Calculated properties

Within HSE06-D3(BJ)//r2SCAN+rVV10, the etch step PF3(g) → F (on 1 Si) + PF2 (on 1 N and 1 Si) (PF3 breaking its P-F bond) on clean (0001) face of beta-Si3N4 (in-plane cell area of 1.50 nm²) (remark: not checked against measurements; the adsorbed state is a chemically bound adduct; the path starts from an adduct; the surface is metastable, as it has a lower form) is found to have an initial-state adsorption energy Ead (negative for binding) of -1.75 eV.
Within PBEsol ΔSCF on r2SCAN+rVV10 geometries, a C atom (bonded to 3 H and C) of intact adsorbed acetic acid on hydroxylated α-Al2O3(1-102), with 4.1 terminal OH and 4.1 bridging OH per nm² (coverage 0.82 per nm²) (remark: not checked against measurements; a bond of the surface opens) is found to have a C 1s CLS vs. the C site with 3 H and one C as bonded neighbors in gas-phase AcOH of -1.60 eV.
The complex formed by a vanadium-for-silicon substitution and a beryllium-for-silicon substitution in 4H-SiC [P6_3mc] (4H polytype, charge -1, on the Si site with 4 C at 1.88 to 1.89 Å and the Si site with 4 C at 1.89 to 1.90 Å, atom: Be with 4 C at 1.86 to 2.05 Å, part of the defect) was studied in r2SCAN ΔSCF (remark: such values missed their lab check, which had only other elements), where its Be 1s binding energy minus that of beryllium substituting for silicon in charge state -2 equals 0.77 eV.
extra O atom at an interstitial site near the amorphous Al2O3/amorphous InGaZnO4 interface (1.5 Å into the amorphous InGaZnO4 from interface 2, bonded to 1 In + 2 O at charge +2, bonded to 1 Al + 1 Ga + 1 In + 1 Zn at charge -2) was studied in HISS (remark: one site in one model; its depth differs with its charge; the same calculation in HSE06 missed its lab check), where its effective correlation energy U_eff at charge state 0 equals 0.48 eV.
Al on Hf's site next to Lu on Hf's site in monoclinic HfO2 [P21/c] (charge -2, atom: O with 1 Al at 1.86 Å, 1 Hf at 2.07 Å and 1 Lu at 2.21 Å, 1.9 Å from the defect) was studied in HSE06 ΔSCF on r2SCAN geometries (remark: such values missed their lab check), where its O 1s core-level shift relative to the same site in the perfect crystal equals -0.99 eV and its O 1s XPS chemical shift vs. the mean of all oxygen sites in the defect-free crystal equals -1.25 eV.
The etch step (*Ge)2Ge(OH)2 + HF(g) → (*Ge)GeF(OH)2 + *GeH (HF breaking the Ge-Ge back bond; once the site has reacted with 1 H2O) on H-terminated Ge(111) (one H per surface Ge atom) (in-plane cell area of 1.25 nm²) was studied in RPBE//r2SCAN+rVV10 (remark: not checked against measurements), where its initial-state adsorption energy Ead (negative for binding) equals -0.37 eV, its energy of reaction (infinitely separated reactants to product) equals 0.25 eV and its reaction energy E_rxn of product formation at the best site located, referenced to infinitely separated reactants equals 0.17 eV.
Within DFT-r2SCAN, an O atom (bonded to 3 In and 1 Ga; 2.70 Å from the defect) at an O vacancy holding one H (charge +1; as H on metal; the missing O was bonded to 3 In and 1 Ga; nearest metals In at 2.0 Å, In at 2.4 Å, Ga at 2.5 Å, In at 2.6 Å and In at 2.8 Å) in amorphous In-Ga-O with In:Ga = 3:1 (remark: such values missed their lab check; a learned potential made the glass; includes a lasting rearrangement of the glass) is found to have a ¹⁷O C_Q of -2.80 MHz and an electric field gradient asymmetry parameter of 0.67.
H2 adsorbed on Al/Sc-terminated Al3Sc(111) precovered with 8.6 Cl per nm² (1.16 nm² cell) was studied in r2SCAN+rVV10//rev-vdW-DF2 (remark: the same calculation in rev-vdW-DF2 missed its lab check on clean surfaces), where its adsorption energy, with more negative values meaning stronger binding equals -0.05 eV.
Within CCSD(T)//ωB97X-D3(BJ), the gas-phase formation of WF2I4 and HF from WF3I3 and HI by protonolysis (remark: the same calculation in ωB97M-V missed its lab check on activation energies; its basis overbinds saddles with such heavy atoms, so the barrier is probably too low) is found to have a 298 K activation enthalpy for the singlet channel measured from the separated-reactant asymptote of 72.2 kJ/mol.
A technetium substitutional (Tc_C) in cubic diamond (C) (charge +1, spin 1, about Td symmetry, nucleus: C with 4 C at 1.52 to 1.54 Å, 5.06 Å from the atom with the most spin, mean of 12 alike) was studied in PBEsol on HSE06 geometries, where its A_iso(¹³C) equals 0.87 MHz, its dipolar part of the ¹³C hyperfine interaction, (A∥ − A_iso)/2 equals 0.21 MHz and its Voronoi spin population of the atom equals 0.002 electrons.
cubic SiC (3C, F-43m) with 3.12% of the carbon atoms replaced by sulfur (1.5×10²¹ cm⁻³) (periodic neutral impurities, r2SCAN lattice of the undoped host, spin-orbit coupling neglected) was studied in DFT-r2SCAN (remark: the same calculation in HSE06 missed its lab check), where its theoretical ΔEg on doping (host-like band edges) equals -0.068 eV.
Sn diffusion in bulk hcp Ru was studied in DFT-PBEsol (remark: the same calculation in r2SCAN missed its lab check), where its activation energy for migration of the Sn–vacancy pair on Ru sites equals 2.62 eV.